Relaxed structures from a DFT study of C on Si's site near the interface of Al2O3 on 4H-SiC(0001)

They can include metastable forms and reference structures, such as a clean host or a free molecule. Learned potentials proposed many of the starting structures, and made any amorphous part.

A periodic cell (Al50C76H4O81Si74, charge -2), relaxed in r2SCAN:
285
Lattice="11.0974 0 0 -0.4268 11.0892 0 0.2194 0.2714 24.2736" pbc="T T T"
C 8.156 0.782 0.11
C 10.311 3.063 0.203
C 7.297 3.734 0.19
C 4.263 4.425 0.158
C 6.462 6.642 0.208
C 0.413 8.193 0.199
C 5.561 9.613 0.172
C 0.033 0.076 0.287
C 5.155 1.504 0.302
C 3.406 7.505 0.272
C 8.653 8.898 0.254
C 2.564 10.464 0.27
C 2.196 2.321 0.362
C 1.273 5.218 0.354
C 9.44 5.968 0.415
Si 4.718 6.178 0.75
Si 6.465 0.252 0.789
Si 8.59 2.508 0.77
Si 5.591 3.26 0.823
Si 6.868 8.387 0.777
Si 8.978 10.67 0.846
Si 0.441 1.827 0.872
Si 7.711 5.436 0.883
Si 1.68 7.002 0.851
Si 3.899 9.198 0.892
Si 0.851 9.883 0.873
Si 3.471 1.06 0.968
Si 2.62 4.042 0.983
Si 10.686 4.726 1.03
Si 9.893 7.687 0.98
C 6.456 0.293 2.71
C 8.59 2.518 2.708
C 5.589 3.267 2.732
C 4.72 6.221 2.693
C 6.891 8.433 2.7
C 9.011 10.664 2.746
C 3.458 1.054 2.813
C 0.479 1.799 2.769
C 2.604 4.02 2.833
C 7.719 5.465 2.773
C 1.735 6.961 2.764
C 9.869 7.701 2.835
C 3.874 9.201 2.767
C 0.899 9.92 2.768
C 10.706 4.736 2.867
Si 6.883 2.03 3.347
Si 5.171 7.945 3.348
Si 1.743 0.554 3.413
Si 9.857 1.3 3.388
Si 3.901 2.786 3.422
Si 8.985 4.231 3.422
Si 6.005 4.995 3.375
Si 3.033 5.755 3.405
Si 8.148 7.199 3.394
Si 2.171 8.687 3.405
Si 10.286 9.438 3.416
Si 7.306 10.159 3.363
Si 4.331 10.908 3.4
Si 0.897 3.507 3.453
Si 0.048 6.472 3.456
C 6.88 2.043 5.249
C 1.753 0.558 5.302
C 9.865 1.307 5.29
C 3.895 2.781 5.304
C 0.904 3.511 5.33
C 9.001 4.25 5.31
C 6.012 5.005 5.273
C 3.037 5.746 5.298
C 0.053 6.474 5.334
C 8.154 7.214 5.281
C 5.17 7.955 5.257
C 2.179 8.691 5.299
C 10.292 9.445 5.305
C 7.31 10.168 5.257
C 4.323 10.912 5.282
Si 6.464 0.319 5.881
Si 3.468 1.05 5.923
Si 0.475 1.785 5.947
Si 8.575 2.528 5.929
Si 5.609 3.278 5.908
Si 2.615 4.016 5.935
Si 7.722 5.495 5.917
Si 4.743 6.24 5.92
Si 1.764 6.969 5.95
Si 9.86 7.715 5.928
Si 6.879 8.45 5.901
Si 3.893 9.188 5.917
Si 0.903 9.924 5.941
Si 9.005 10.675 5.927
Si 10.714 4.744 5.951
C 6.465 0.327 7.736
C 3.476 1.054 7.801
C 0.487 1.785 7.833
C 8.573 2.535 7.817
C 5.615 3.288 7.787
C 2.619 4.015 7.815
C 10.719 4.746 7.831
C 7.733 5.512 7.792
C 4.747 6.247 7.807
C 1.772 6.965 7.834
C 9.864 7.723 7.801
C 6.883 8.462 7.774
C 3.896 9.2 7.806
C 0.91 9.919 7.826
C 9.005 10.687 7.813
Si 5.209 1.541 8.402
Si 7.315 3.802 8.449
Si 4.332 4.512 8.433
Si 9.437 6.002 8.446
Si 6.458 6.748 8.439
Si 8.582 8.962 8.444
Si 5.622 9.718 8.409
Si 8.119 0.811 8.473
Si 2.211 2.284 8.452
Si 10.282 3.008 8.46
Si 1.335 5.237 8.469
Si 3.48 7.486 8.476
Si 0.477 8.186 8.455
Si 2.615 10.43 8.47
Si 10.719 11.142 8.472
C 5.318 1.454 10.267
C 10.262 2.972 10.341
C 7.321 3.849 10.344
C 4.342 4.491 10.32
C 9.449 6.018 10.312
C 6.456 6.789 10.312
C 0.485 8.159 10.334
C 8.587 8.978 10.317
C 5.664 9.872 10.266
C 7.942 0.779 10.399
C 2.25 2.283 10.354
C 1.337 5.219 10.371
C 3.495 7.514 10.394
C 2.612 10.446 10.381
C 10.709 11.123 10.365
C 6.387 0.31 10.828
Si 0.508 1.764 10.925
Si 5.653 3.252 10.893
Si 4.784 6.247 10.947
Si 3.581 1.078 10.958
Si 8.501 2.527 10.958
Si 2.638 4.011 10.95
Si 10.674 4.737 10.96
Si 7.757 5.602 11.023
Si 1.773 6.945 10.986
Si 9.851 7.74 10.953
Si 6.869 8.536 10.963
Si 3.995 9.296 10.966
Si 0.918 9.855 10.992
Si 8.934 10.704 10.988
H 0.614 1.739 12.386
H 4.775 6.196 12.434
O 10.545 4.705 12.54
O 4.242 9.622 12.544
O 3.953 1.234 12.594
O 8.405 2.677 12.6
O 5.618 3.281 12.56
O 2.76 4.016 12.625
O 7.876 5.821 12.637
O 1.846 6.839 12.649
O 9.717 7.893 12.598
O 6.9 8.428 12.568
O 0.923 9.492 12.598
O 9.06 10.776 12.617
Al 5.182 11.133 12.779
Al 8.055 7.475 13.536
Al 4.027 2.972 13.583
Al 9.421 3.97 13.692
Al 10.192 9.341 13.725
O 6.855 0.785 13.779
Al 6.821 2.577 13.786
Al 2.53 5.443 13.942
Al 1.8 8.361 13.856
Al 9.775 0.894 14.004
O 10.482 2.545 14.064
O 10.79 10.991 14.259
O 8.663 8.929 14.602
O 7.806 3.758 14.683
O 3.925 4.528 14.687
O 2.537 9.866 14.675
O 5.16 2.345 14.788
O 2.776 7.06 14.788
O 0.271 8.436 14.831
O 2.153 1.742 14.867
Al 1.288 11.113 14.921
O 1.274 4.564 14.98
Al 0.785 2.822 15.074
O 9.799 5.168 15.054
O 7.63 6.832 15.223
O 8.823 0.792 15.405
O 5.051 10.668 15.413
Al 6.811 11.257 15.628
Al 7.996 5.171 15.745
Al 0.139 5.484 16.018
Al 3.751 9.65 16.044
Al 4.842 1.248 16.149
Al 8.098 8.416 16.213
Al 4.482 4.322 16.353
Al 2.853 7.142 16.546
O 10.997 2.406 16.62
O 0.55 10.65 16.596
Al 0.337 8.549 16.651
O 6.264 4.437 16.767
O 0.984 6.839 16.76
O 4.51 7.997 16.787
O 6.469 1.413 16.879
O 7.245 9.927 16.871
O 2.284 8.845 16.975
O 3.29 11.196 17.049
O 4.097 2.73 17.099
O 9.652 8.421 17.181
O 8.951 5.117 17.323
O 3.289 5.495 17.265
Al 0.137 0.9 17.493
Al 6.845 2.96 17.646
O 0.368 4.656 17.66
O 7.265 7.411 17.712
Al 10.043 3.564 17.758
Al 1.836 10.43 17.898
O 8.518 2.68 18.124
Al 5.611 7.787 18.154
Al 8.66 6.526 18.348
O 1.717 1.102 18.41
Al 3.262 2.016 18.445
Al 1.914 5.131 18.39
O 9.599 11.198 18.54
O 0.518 9.085 18.645
Al 7.055 10.319 18.609
O 5.486 9.467 18.893
Al 9.835 9.121 18.977
O 10.603 2.599 19.244
O 2.412 3.504 19.158
O 6.157 3.457 19.343
Al 9.112 1.467 19.386
O 2.621 10.028 19.415
O 4.571 1.163 19.471
O 5.345 6.457 19.491
O 9.8 7.283 19.457
O 7.331 0.81 19.554
O 8.118 9.321 19.604
O 1.688 6.407 19.673
Al 4.26 10.457 19.666
O 8.132 5.526 19.751
Al 1.743 8.4 19.817
Al 6.471 5.114 19.891
Al 1.041 2.769 20.027
Al 5.918 2.025 20.394
O 3.35 8.118 20.592
Al 9.411 6.281 20.913
O 1.504 1.336 21.049
Al 4.412 6.878 21.006
O 10.166 9.702 20.952
O 9.589 1.151 21.198
O 0.71 4.119 21.159
Al 1.499 5.773 21.394
Al 8.476 9.181 21.385
O 4.483 10.314 21.436
Al 11.131 0.262 21.481
O 1.331 9.05 21.522
O 4.426 2.543 21.599
O 3.421 5.462 21.589
O 11.005 6.807 21.737
O 8.262 7.389 21.719
O 7.186 2.328 21.782
O 6.44 5.137 21.756
O 5.697 7.863 21.844
O 9.25 4.665 21.999
Al 2.992 9.323 22.014
O 7.24 10.347 21.981
Al 2.986 1.434 22.091
Al 8.233 0.933 22.362
Al 7.647 3.945 22.486
Al 6.856 6.769 22.548
Al -0.04 8.496 22.515
Al 5.719 9.581 22.476
Al 3.939 4.05 22.587
Al 10.853 4.158 22.689
O 2.726 10.955 23.024
O 0.351 0.348 23.139
O 3.504 8.064 23.126
O 9.344 9.134 23.116
O 2.603 2.802 23.165
O 1.226 5.229 23.2
H 5.349 1.769 23.482
H 9.719 6.281 23.601

A periodic cell (Al50C76H4O81Si74, charge +1, net moment 1 μB), relaxed in r2SCAN:
285
Lattice="11.0974 0 0 -0.4268 11.0892 0 0.2194 0.2714 24.2736" pbc="T T T"
C 8.169 0.781 0.118
C 10.317 3.063 0.219
C 7.304 3.73 0.211
C 4.272 4.422 0.173
C 6.474 6.639 0.221
C 0.43 8.19 0.206
C 5.577 9.612 0.175
C 0.05 0.074 0.289
C 5.165 1.5 0.311
C 3.42 7.495 0.276
C 8.669 8.898 0.253
C 2.58 10.46 0.285
C 2.205 2.32 0.375
C 1.283 5.218 0.374
C 9.449 5.961 0.425
Si 6.476 0.249 0.797
Si 8.597 2.505 0.786
Si 5.598 3.254 0.837
Si 4.731 6.171 0.762
Si 6.882 8.383 0.783
Si 8.992 10.666 0.848
Si 0.45 1.824 0.879
Si 7.719 5.433 0.899
Si 1.695 6.998 0.864
Si 3.915 9.189 0.897
Si 0.865 9.88 0.88
Si 3.483 1.056 0.98
Si 2.629 4.038 1
Si 10.696 4.723 1.049
Si 9.904 7.681 0.982
C 6.462 0.28 2.721
C 8.593 2.507 2.722
C 5.594 3.251 2.748
C 4.729 6.206 2.708
C 6.898 8.42 2.709
C 9.017 10.65 2.749
C 3.467 1.041 2.826
C 0.486 1.787 2.776
C 2.612 4.007 2.849
C 7.722 5.455 2.789
C 1.743 6.949 2.775
C 9.872 7.687 2.839
C 3.885 9.185 2.775
C 0.909 9.908 2.774
C 10.712 4.724 2.881
Si 1.75 0.54 3.414
Si 9.864 1.287 3.385
Si 6.886 2.013 3.356
Si 3.907 2.771 3.434
Si 8.989 4.222 3.425
Si 6.01 4.975 3.389
Si 3.04 5.741 3.414
Si 8.15 7.188 3.405
Si 5.179 7.928 3.355
Si 2.181 8.673 3.406
Si 10.294 9.421 3.407
Si 7.31 10.143 3.366
Si 4.338 10.892 3.406
Si 0.904 3.494 3.457
Si 0.053 6.462 3.457
C 1.757 0.537 5.309
C 9.867 1.286 5.288
C 6.881 2.015 5.27
C 3.898 2.756 5.323
C 0.907 3.494 5.337
C 9.003 4.239 5.312
C 6.013 4.97 5.299
C 3.039 5.723 5.312
C 0.052 6.458 5.336
C 8.147 7.196 5.306
C 5.172 7.927 5.275
C 2.186 8.669 5.303
C 10.297 9.418 5.294
C 7.308 10.142 5.27
C 4.326 10.887 5.3
Si 6.465 0.288 5.892
Si 3.469 1.026 5.926
Si 0.477 1.767 5.933
Si 8.581 2.517 5.908
Si 5.609 3.24 5.928
Si 2.617 3.993 5.938
Si 10.716 4.729 5.942
Si 7.721 5.471 5.927
Si 4.746 6.206 5.928
Si 1.759 6.947 5.941
Si 9.859 7.695 5.926
Si 6.868 8.429 5.92
Si 3.895 9.159 5.917
Si 0.904 9.898 5.923
Si 9.015 10.643 5.897
C 6.47 0.285 7.782
C 3.473 1.018 7.823
C 0.484 1.763 7.823
C 8.581 2.529 7.791
C 5.611 3.227 7.841
C 2.62 3.984 7.829
C 10.718 4.73 7.829
C 7.725 5.479 7.818
C 4.748 6.198 7.826
C 1.758 6.937 7.83
C 9.854 7.697 7.809
C 6.856 8.438 7.827
C 3.888 9.16 7.823
C 0.903 9.885 7.812
C 9.018 10.639 7.776
Si 8.177 0.793 8.383
Si 5.199 1.475 8.434
Si 2.198 2.257 8.442
Si 10.288 2.998 8.434
Si 9.433 5.978 8.447
Si 3.465 7.427 8.449
Si 0.465 8.16 8.449
Si 8.569 8.93 8.438
Si 5.587 9.688 8.448
Si 2.596 10.386 8.446
Si 10.722 11.117 8.427
Si 7.313 3.764 8.459
Si 4.331 4.463 8.453
Si 1.333 5.21 8.458
Si 6.45 6.708 8.466
C 8.336 0.855 10.216
C 10.288 2.995 10.324
C 9.443 5.995 10.322
C 0.463 8.139 10.349
C 8.548 8.946 10.324
C 10.733 11.101 10.316
C 5.257 1.338 10.356
C 2.214 2.257 10.36
C 7.311 3.794 10.383
C 4.348 4.415 10.355
C 1.34 5.187 10.366
C 6.444 6.747 10.362
C 3.459 7.407 10.353
C 5.534 9.82 10.389
C 2.573 10.383 10.36
Si 0.472 1.747 10.906
Si 8.562 2.531 10.912
Si 10.695 4.734 10.947
Si 9.004 10.648 10.915
Si 3.435 1.004 10.982
Si 5.648 3.182 10.966
Si 2.629 3.98 10.964
Si 7.771 5.56 11.048
Si 4.767 6.179 10.963
Si 1.737 6.899 10.974
Si 9.833 7.715 10.973
Si 6.849 8.486 11.037
Si 3.811 9.122 10.968
Si 0.876 9.85 10.958
C 5.442 11.193 11.014
O 5.989 0.139 12.306
H 0.506 1.705 12.382
O 10.595 4.698 12.532
H 4.719 6.156 12.454
O 9.048 10.749 12.545
O 3.604 1.102 12.647
O 8.402 2.442 12.563
O 5.601 3.138 12.628
O 2.761 3.992 12.646
O 1.811 6.85 12.637
O 9.719 7.91 12.624
O 6.878 8.326 12.628
O 3.691 9.187 12.613
O 0.855 9.665 12.602
O 7.993 5.722 12.679
Al 4.14 10.745 13.485
Al 3.947 2.865 13.616
Al 8.096 7.464 13.576
Al 9.539 1.083 13.728
Al 9.373 4.188 13.68
Al 1.949 8.458 13.694
Al 10.154 9.458 13.705
Al 6.917 2.476 13.814
Al 2.542 5.426 13.942
O 10.3 2.662 14.131
O 10.483 11.167 14.388
O 7.889 1.035 14.535
O 5.134 1.932 14.64
O 7.759 3.832 14.614
O 8.677 8.95 14.623
O 2.682 10.156 14.589
O 3.924 4.391 14.744
O 2.853 7.091 14.735
O 2.058 1.752 14.819
O 0.434 8.749 14.787
Al 1.091 11.12 14.873
Al 0.692 2.84 15.044
O 1.249 4.582 14.964
O 9.766 5.303 15.058
O 5.151 10.418 15.052
O 7.602 6.857 15.244
Al 6.656 11.176 15.743
Al 7.941 5.19 15.762
Al 0.136 5.528 16
Al 3.832 9.616 16.058
Al 8.135 8.412 16.231
Al 4.74 1.422 16.272
Al 4.443 4.428 16.433
Al 2.835 7.183 16.498
O 10.965 2.411 16.617
Al 0.364 8.637 16.621
O 0.595 10.731 16.604
O 0.979 6.913 16.66
O 6.24 4.4 16.758
O 4.53 8.013 16.82
O 2.311 8.911 16.831
O 6.411 1.396 16.872
O 7.341 10.032 16.883
O 3.493 11.133 16.99
O 4.057 2.808 17.154
O 9.692 8.48 17.154
O 8.898 5.093 17.326
O 3.254 5.557 17.274
Al 0.241 0.988 17.59
O 0.35 4.718 17.643
Al 6.856 2.959 17.702
O 7.286 7.458 17.717
Al 10.045 3.586 17.751
Al 1.932 10.473 17.838
O 8.539 2.644 18.088
Al 5.622 7.786 18.212
O 1.872 1.127 18.366
Al 1.878 5.194 18.425
Al 8.647 6.507 18.373
O 9.659 11.223 18.534
Al 3.291 2.151 18.607
O 0.579 9.092 18.599
Al 7.111 10.324 18.676
O 5.535 9.492 18.883
Al 9.896 9.111 18.985
O 10.664 2.588 19.199
O 2.383 3.585 19.219
O 2.694 10.015 19.334
Al 9.15 1.461 19.397
O 6.162 3.469 19.356
O 9.827 7.264 19.431
O 7.37 0.825 19.538
O 4.611 1.195 19.467
O 5.352 6.467 19.516
O 8.174 9.31 19.604
O 1.688 6.459 19.686
Al 4.305 10.474 19.679
O 8.134 5.524 19.765
Al 1.777 8.44 19.826
Al 6.473 5.128 19.946
Al 1.017 2.848 20.119
Al 5.922 2.055 20.456
O 3.381 8.149 20.599
Al 9.434 6.297 20.928
O 10.199 9.717 20.93
O 1.523 1.371 21.035
Al 4.416 6.903 21.065
O 9.622 1.177 21.194
O 0.661 4.192 21.178
Al 1.501 5.822 21.432
Al 8.514 9.191 21.401
O 4.511 10.34 21.44
Al 11.158 0.268 21.485
O 1.36 9.105 21.514
O 4.421 2.559 21.597
O 3.416 5.476 21.599
O 11.023 6.851 21.741
O 8.278 7.404 21.713
O 7.206 2.343 21.788
O 6.441 5.149 21.782
O 5.725 7.888 21.854
O 9.245 4.696 22.016
Al 3.021 9.335 22.044
O 7.271 10.37 21.961
Al 2.986 1.44 22.127
Al 8.264 0.949 22.379
Al 7.654 3.961 22.519
Al -0.002 8.524 22.533
Al 5.756 9.607 22.483
Al 3.935 4.068 22.613
Al 6.88 6.79 22.567
Al 10.838 4.202 22.733
O 2.753 10.959 23.035
O 0.39 0.354 23.138
O 3.507 8.03 23.119
O 9.371 9.152 23.11
O 2.603 2.817 23.174
O 1.227 5.249 23.218
H 5.358 1.764 23.491
H 9.718 6.279 23.611

A periodic cell (Al50C76H4O81Si74, charge +1, net moment 1 μB), relaxed in r2SCAN:
285
Lattice="11.0974 0 0 -0.4268 11.0892 0 0.2194 0.2714 24.2736" pbc="T T T"
C 8.164 0.782 0.12
C 10.311 3.065 0.22
C 7.3 3.731 0.211
C 4.266 4.423 0.172
C 6.47 6.64 0.223
C 0.425 8.192 0.206
C 5.571 9.613 0.177
C 0.044 0.075 0.292
C 5.159 1.501 0.311
C 3.414 7.496 0.276
C 8.665 8.899 0.256
C 2.574 10.46 0.286
C 2.198 2.321 0.374
C 1.276 5.22 0.378
C 9.445 5.964 0.427
Si 6.47 0.25 0.798
Si 8.591 2.505 0.788
Si 5.592 3.255 0.836
Si 4.724 6.173 0.761
Si 6.877 8.384 0.786
Si 0.442 1.825 0.881
Si 7.716 5.433 0.9
Si 1.688 7 0.867
Si 3.908 9.19 0.897
Si 0.858 9.881 0.884
Si 8.985 10.667 0.852
Si 3.476 1.057 0.979
Si 2.622 4.04 0.999
Si 9.9 7.684 0.985
Si 10.689 4.724 1.053
C 6.453 0.281 2.722
C 8.584 2.505 2.726
C 5.586 3.254 2.746
C 4.719 6.21 2.704
C 6.892 8.422 2.712
C 3.455 1.043 2.824
C 0.473 1.788 2.779
C 2.601 4.01 2.846
C 7.719 5.454 2.789
C 1.734 6.952 2.779
C 9.867 7.69 2.843
C 3.875 9.187 2.774
C 0.898 9.908 2.779
C 9.008 10.651 2.756
C 10.7 4.724 2.887
Si 1.737 0.542 3.413
Si 9.851 1.287 3.394
Si 6.876 2.014 3.358
Si 3.896 2.775 3.428
Si 8.979 4.215 3.435
Si 6.003 4.983 3.38
Si 3.031 5.743 3.413
Si 8.145 7.187 3.404
Si 5.17 7.932 3.354
Si 2.172 8.675 3.412
Si 10.283 9.425 3.418
Si 7.3 10.146 3.372
Si 4.326 10.894 3.404
Si 0.894 3.495 3.461
Si 0.045 6.461 3.462
C 1.738 0.539 5.304
C 9.851 1.284 5.302
C 6.865 2.018 5.271
C 3.886 2.763 5.313
C 0.896 3.492 5.34
C 8.989 4.222 5.331
C 6.006 4.987 5.281
C 3.03 5.726 5.311
C 0.044 6.452 5.343
C 8.145 7.193 5.302
C 5.164 7.935 5.271
C 2.177 8.672 5.313
C 10.282 9.422 5.312
C 7.293 10.148 5.28
C 4.307 10.892 5.295
Si 6.439 0.295 5.895
Si 3.446 1.034 5.912
Si 0.462 1.767 5.94
Si 8.558 2.497 5.937
Si 5.597 3.264 5.904
Si 2.606 3.995 5.938
Si 7.713 5.47 5.924
Si 4.738 6.216 5.919
Si 1.752 6.947 5.947
Si 9.854 7.691 5.928
Si 6.866 8.425 5.913
Si 3.891 9.167 5.923
Si 0.894 9.903 5.932
Si 8.994 10.648 5.922
Si 10.704 4.72 5.952
C 6.417 0.297 7.787
C 3.438 1.033 7.795
C 0.461 1.761 7.83
C 8.544 2.485 7.849
C 5.599 3.275 7.789
C 2.605 3.988 7.83
C 10.703 4.712 7.841
C 7.724 5.474 7.813
C 4.74 6.217 7.814
C 1.755 6.937 7.836
C 9.859 7.688 7.81
C 6.866 8.428 7.811
C 3.894 9.172 7.837
C 0.897 9.893 7.824
C 8.985 10.643 7.82
Si 5.146 1.552 8.384
Si 4.314 4.492 8.44
Si 9.43 5.969 8.449
Si 8.577 8.908 8.438
Si 5.613 9.679 8.445
Si 2.601 10.407 8.448
Si 10.706 11.118 8.438
Si 8.09 0.745 8.455
Si 2.173 2.263 8.453
Si 10.258 2.975 8.453
Si 7.292 3.765 8.458
Si 1.32 5.208 8.464
Si 6.448 6.7 8.451
Si 3.463 7.443 8.453
Si 0.468 8.162 8.453
C 5.003 1.718 10.211
C 10.206 2.931 10.341
C 4.306 4.508 10.345
C 9.449 5.981 10.324
C 6.455 6.701 10.347
C 8.585 8.901 10.323
C 10.697 11.099 10.328
C 7.929 0.645 10.399
C 2.163 2.267 10.381
C 7.299 3.788 10.379
C 1.317 5.191 10.371
C 3.474 7.465 10.352
C 0.482 8.148 10.352
C 5.674 9.77 10.384
C 2.607 10.418 10.36
Si 0.437 1.74 10.923
Si 8.464 2.446 10.933
Si 5.605 3.3 10.942
Si 10.67 4.699 10.947
Si 8.984 10.604 10.931
Si 3.466 1.049 10.964
Si 2.611 3.993 10.962
Si 7.786 5.53 11.047
Si 4.753 6.23 10.96
Si 1.755 6.915 10.972
Si 9.868 7.693 10.978
Si 6.912 8.39 11.006
Si 3.904 9.19 10.954
Si 0.897 9.862 10.962
C 6.26 11.006 11.03
O 6.293 0.215 12.214
H 0.47 1.683 12.398
O 10.602 4.673 12.533
H 4.726 6.201 12.452
O 3.726 1.099 12.635
O 8.401 2.442 12.585
O 5.616 3.189 12.611
O 2.78 3.998 12.645
O 1.831 6.862 12.636
O 9.744 7.894 12.63
O 6.91 8.294 12.604
O 3.805 9.224 12.595
O 0.885 9.668 12.607
O 9.052 10.732 12.557
O 8.006 5.703 12.678
Al 4.215 10.755 13.441
Al 4.013 2.901 13.591
Al 8.115 7.44 13.577
Al 9.559 1.072 13.747
Al 9.384 4.173 13.687
Al 1.952 8.451 13.708
Al 10.161 9.443 13.713
Al 6.934 2.476 13.81
Al 2.559 5.423 13.942
O 10.315 2.651 14.143
O 10.495 11.147 14.392
O 7.923 1.04 14.562
O 5.186 1.956 14.628
O 7.774 3.827 14.623
O 8.683 8.935 14.622
O 2.708 10.13 14.563
O 3.949 4.4 14.743
O 2.866 7.088 14.735
O 2.068 1.726 14.814
O 0.443 8.74 14.791
Al 1.111 11.097 14.86
Al 0.715 2.827 15.046
O 1.269 4.573 14.965
O 5.181 10.435 15.021
O 9.782 5.298 15.058
O 7.611 6.845 15.245
Al 7.954 5.183 15.768
Al 6.677 11.183 15.753
Al 0.153 5.521 15.999
Al 3.847 9.615 16.024
Al 8.142 8.403 16.232
Al 4.754 1.43 16.253
Al 4.459 4.432 16.434
Al 2.851 7.184 16.498
O 10.985 2.404 16.622
Al 0.375 8.632 16.629
O 0.611 10.717 16.597
O 0.995 6.909 16.66
O 6.253 4.399 16.764
O 4.551 8.018 16.803
O 2.329 8.909 16.823
O 6.415 1.394 16.876
O 7.347 10.026 16.886
O 3.51 11.13 16.959
O 4.064 2.808 17.142
O 9.7 8.476 17.154
O 8.912 5.088 17.329
O 3.27 5.559 17.277
Al 0.258 0.973 17.58
O 0.363 4.714 17.641
Al 6.867 2.955 17.704
O 7.294 7.453 17.716
Al 10.059 3.58 17.751
Al 1.958 10.472 17.82
O 8.55 2.637 18.082
Al 5.63 7.787 18.207
O 1.889 1.121 18.354
Al 1.888 5.195 18.425
Al 8.655 6.502 18.373
O 9.677 11.222 18.535
Al 3.3 2.152 18.6
O 0.587 9.082 18.595
Al 7.116 10.321 18.679
O 5.543 9.488 18.886
Al 9.904 9.105 18.986
O 10.667 2.595 19.207
O 2.39 3.582 19.217
O 2.706 10.012 19.321
Al 9.161 1.459 19.395
O 6.167 3.467 19.356
O 9.831 7.261 19.432
O 7.379 0.825 19.535
O 4.618 1.193 19.461
O 5.356 6.468 19.513
O 8.183 9.311 19.604
O 1.694 6.459 19.686
Al 4.312 10.472 19.68
O 8.136 5.523 19.766
Al 1.784 8.44 19.823
Al 6.476 5.128 19.945
Al 1.022 2.852 20.121
Al 5.923 2.056 20.457
O 3.386 8.152 20.598
Al 9.435 6.297 20.93
O 10.202 9.713 20.935
O 1.524 1.37 21.032
Al 4.418 6.903 21.063
O 9.623 1.173 21.195
O 0.666 4.194 21.181
Al 1.502 5.825 21.434
Al 8.515 9.191 21.404
O 4.51 10.342 21.442
Al 11.159 0.268 21.486
O 1.363 9.107 21.509
O 4.419 2.558 21.595
O 3.416 5.477 21.599
O 11.024 6.853 21.742
O 8.277 7.404 21.712
O 7.206 2.342 21.788
O 6.442 5.15 21.781
O 5.724 7.888 21.856
O 9.246 4.696 22.017
Al 3.022 9.336 22.045
O 7.269 10.369 21.96
Al 2.984 1.439 22.128
Al 8.264 0.948 22.379
Al 7.654 3.961 22.519
Al -0.003 8.529 22.53
Al 5.756 9.607 22.485
Al 3.932 4.068 22.612
Al 6.879 6.79 22.569
Al 10.838 4.202 22.735
O 2.748 10.958 23.036
O 0.387 0.354 23.141
O 3.501 8.03 23.119
O 9.367 9.155 23.113
O 2.597 2.817 23.172
O 1.223 5.252 23.221
H 5.353 1.763 23.49
H 9.719 6.283 23.613
